With CCSD(T)//PBE0-D3(BJ), we obtain for the gas-phase reaction GaCl2(NEt2) → GaHCl2 + EtN=CHMe (remark: not checked against measurements) an enthalpy of activation at 298 K (one step) of 161.3 kJ mol⁻¹.